Simulation summary

crystal	symmetry	method	remark	energy of mixing from Ca2Ag and Y2Ag in the P-62m structure [meV/atom]
CaY5Ag3	Amm2	DFT-LDA	doubtful: it includes the strain energy of another functional's geometry	25.22